[r2SCAN meta-GGA] Cu2Zn3 (P-3m1, #164), at the lattice parameters of Cu2Al3: bulk resistivity × MFP, c direction = 7.787 10⁻¹⁶ Ω m²
[r2SCAN meta-GGA] CaTiIr2 (P4/mmm, #123): bulk resistivity × MFP, c direction = 9.663 10⁻¹⁶ Ω m²
[r2SCAN meta-GGA] MgAgZn2 (P4/mmm, #123), at the lattice parameters of MgPdZn2: bulk resistivity × MFP, c direction = 9.035 10⁻¹⁶ Ω m²
[r2SCAN meta-GGA] TiZn2 (P-3m1, #164), at the lattice parameters of ScZn2: bulk resistivity × MFP, c direction = 21.01 10⁻¹⁶ Ω m²
[DFT (PBEsol)] Cd2AgZn (P4mm): bulk resistivity × MFP, c direction = 9.549 10⁻¹⁶ Ω m²
[SOGGA11] MgIr2Sn2 (P-3m1, #164): bulk resistivity × MFP, c direction = 19.56 10⁻¹⁶ Ω m²
[r2SCAN meta-GGA] Zr3PdZn2 (P4mm): bulk resistivity × MFP, c direction = 38.06 10⁻¹⁶ Ω m²
[r2SCAN meta-GGA] TiAgGa (P4/nmm, #129): bulk resistivity × MFP, c direction = 20.82 10⁻¹⁶ Ω m²
[r2SCAN meta-GGA] MgCu2Al3 (P4/mmm, #123): bulk resistivity × MFP, c direction = 11.96 10⁻¹⁶ Ω m²
[DFT (PBEsol)] TaHfMoRh (P4mm, #99), at the lattice parameters of TaNbMoRh: bulk resistivity × MFP, c direction = 34.40 10⁻¹⁶ Ω m²
[r2SCAN meta-GGA] Sc3Zn2In (P4/mmm, #123): bulk resistivity × MFP, c direction = 30.01 10⁻¹⁶ Ω m²
[r2SCAN meta-GGA] ZrVAg (P4/nmm): bulk resistivity × MFP, c direction = 19.12 10⁻¹⁶ Ω m²